First-principles data

With r²SCAN, we obtain for rhombohedral Mg4Au2Ge (R-3m, rhombohedral) a field gradient Vzz (Au) of 1.69 ×10²¹ V/m², a field gradient's asymmetry (Au) of 0.00, a quadrupole coupling size (Au) of 22.3 MHz and a highest NQR line (Au) of 11.2 MHz. With r²SCAN, we obtain for monoclinic Ca2ZnOsO6 (P21/c, monoclinic) a field gradient Vzz (Os) of -13.4 ×10²¹ V/m², a field gradient's asymmetry (Os) of 0.54, a quadrupole coupling size (Os) of 278 MHz and a highest NQR line (Os) of 146 MHz. Calculations on tetragonal PdAuGa4 (I41/amd, tetragonal) with r²SCAN yield a field gradient Vzz (Au) of 1.83 ×10²¹ V/m² and a field gradient's asymmetry (Au) of 0.00. With r²SCAN, we obtain for Ag4AuZn8 (Pmm2) a field gradient Vzz (Au) of -13.5 ×10²¹ V/m², a field gradient's asymmetry (Au) of 0.33, a quadrupole coupling size (Au) of 179 MHz and a highest NQR line (Au) of 90.8 MHz. Calculations on tetragonal LaRhIrAs2 (P4/nmm, tetragonal) with r²SCAN yield a field gradient Vzz (Ir) of -4.81 ×10²¹ V/m², a field gradient's asymmetry (Ir) of 0.00, a quadrupole coupling size (Ir) of 94.8 MHz and a highest NQR line (Ir) of 47.4 MHz. With r²SCAN, we obtain for cubic Nd4MgIr (F-43m, cubic) a field gradient Vzz (Ir) of 26.6 ×10²¹ V/m², a field gradient's asymmetry (Ir) of 0.00, a quadrupole coupling size (Ir) of 525 MHz and a highest NQR line (Ir) of 263 MHz. With r²SCAN, we obtain for orthorhombic Ir2TiSi (Cmcm, orthorhombic) a field gradient Vzz (Ir) of -10.2 ×10²¹ V/m², a field gradient's asymmetry (Ir) of 0.93, a quadrupole coupling size (Ir) of 200 MHz and a highest NQR line (Ir) of 114 MHz. With r2SCAN+rVV10, we obtain for monoclinic CaHg2Br6 (C2/c, monoclinic) a field gradient Vzz (Hg) of 17.4 ×10²¹ V/m² and a field gradient's asymmetry (Hg) of 0.39. With r²SCAN, we obtain for orthorhombic Ba3Pt2Ag3 (Cmcm, orthorhombic) a field gradient Vzz (Pt) of 21.4 ×10²¹ V/m² and a field gradient's asymmetry (Pt) of 0.28. Calculations on tetragonal MoNiPdPt (P4mm, tetragonal) with r²SCAN yield a field gradient Vzz (Pt) of 2.35 ×10²¹ V/m² and a field gradient's asymmetry (Pt) of 0.00. Calculations on monoclinic La2NiIr (P21/m, monoclinic) with r²SCAN yield a field gradient Vzz (Ir) of 15.9 ×10²¹ V/m² and a field gradient's asymmetry (Ir) of 0.74. Calculations on tetragonal LiZr3Ir4 (I4/mmm, tetragonal) with r²SCAN yield a field gradient Vzz (Ir) of 10.3 ×10²¹ V/m², a field gradient's asymmetry (Ir) of 0.02, a quadrupole coupling size (Ir) of 204 MHz and a highest NQR line (Ir) of 102 MHz. Calculations on MgPdPt2B (P4/mmm) with r²SCAN yield a field gradient Vzz (Pd) of -2.40 ×10²¹ V/m². Calculations on Mg6Rh2Ir (P-3m1) with r²SCAN yield a field gradient Vzz (Ir) of -0.68 ×10²¹ V/m², a field gradient's asymmetry (Ir) of 0.00, a quadrupole coupling size (Ir) of 13.5 MHz and a highest NQR line (Ir) of 6.73 MHz. With r²SCAN, we obtain for tetragonal BaAu2Sn4 (P42/mnm, tetragonal) a field gradient Vzz (Ba) of 1.04 ×10²¹ V/m², a field gradient Vzz (Au) of 5.41 ×10²¹ V/m² and a field gradient's asymmetry (Au) of 0.33. Calculations on Yb4Os6O19 (I23) with r²SCAN yield a field gradient Vzz (Os) of 21.5 ×10²¹ V/m², a field gradient's asymmetry (Os) of 0.81, a quadrupole coupling size (Os) of 446 MHz and a highest NQR line (Os) of 247 MHz. Calculations on cubic Sr11In3Al4 (Fm-3m, cubic) with r²SCAN yield a field gradient Vzz (In) of 4.87 ×10²¹ V/m², a quadrupole coupling size (In) of 90.9 MHz and a highest NQR line (In) of 15.1 MHz. Calculations on hexagonal Zr6MnAu2 (P-62m, hexagonal) with r²SCAN yield a field gradient Vzz (Au) of 30.7 ×10²¹ V/m² and a field gradient's asymmetry (Au) of 0.00. With r2SCAN+rVV10, we obtain for monoclinic Ba6AuP2 (C2/m, monoclinic) a field gradient Vzz (Au) of 18.5 ×10²¹ V/m², a field gradient's asymmetry (Au) of 0.28, a quadrupole coupling size (Au) of 245 MHz, a highest NQR line (Au) of 124 MHz and a field gradient's asymmetry (P) of 0.06. Calculations on trigonal La2Co3 (P-3m1, trigonal) with r2SCAN+rVV10 yield a field gradient Vzz (La) of 0.97 ×10²¹ V/m², a field gradient's asymmetry (La) of 0.00, a quadrupole coupling size (La) of 4.81 MHz and a highest NQR line (La) of 1.03 MHz. With r2SCAN+rVV10, we obtain for trigonal KAu3SeS (P3m1, trigonal) a field gradient Vzz (Au) of -38.2 ×10²¹ V/m² and a field gradient's asymmetry (Au) of 0.14. Calculations on trigonal RbNaOsF6 (P312, trigonal) with r²SCAN yield a field gradient Vzz (Os) of 40.3 ×10²¹ V/m², a field gradient's asymmetry (Os) of 0.41, a quadrupole coupling size (Os) of 839 MHz and a highest NQR line (Os) of 431 MHz. With r²SCAN, we obtain for Fe4NiPd2Pt2 (C2/m) a field gradient Vzz (Pt) of -5.67 ×10²¹ V/m² and a field gradient's asymmetry (Pt) of 0.79. Calculations on CoRh4Ir4 (I4/mmm) with r²SCAN yield a field gradient Vzz (Ir) of -5.25 ×10²¹ V/m², a field gradient's asymmetry (Ir) of 0.27, a quadrupole coupling size (Ir) of 104 MHz and a highest NQR line (Ir) of 52.4 MHz.